formula & space group & theory & net magnetic moment [μB/atom] \\
\hline
La8Hf15CoIr16 & P-4m2 & r2SCAN & 0.00 \\
Na$_{2}$SiP$_{2}$ & Ibam, no. 72 & r2SCAN & 0.00 \\
Y$_{5}$Si$_{3}$N$_{9}$ & Cmce, no. 64 & r2SCAN & 0.00 \\
LaAlGe$_{2}$O$_{7}$ & P2$_{1}$/c, no. 14 & r2SCAN+rVV10 & 0.00 \\